Computed values

At the DFT-PBE level, tetragonal YNi2P2C (I4/mmm) shows a resistivity times mean free path, ρλ (along c) of 12.29 10⁻¹⁶ Ω m².
At the DFT-PBE level, Li3In2 (R-3m) shows a resistivity times mean free path, ρλ (along c) of 23.32 10⁻¹⁶ Ω m².
At the DFT-PBEsol level, trigonal Ni2In3 (P-3m1) shows a resistivity times mean free path, ρλ (along c) of 18.78 10⁻¹⁶ Ω m².
According to DFT-PBEsol, trigonal AgCuIn2 (P3m1) has a resistivity times mean free path, ρλ (along c) of 10.35 10⁻¹⁶ Ω m².